Calculated properties

AlSiGeTaO8 [I-4m2] by HSE06@PBE -> calculated minimum direct band gap 5.988 eV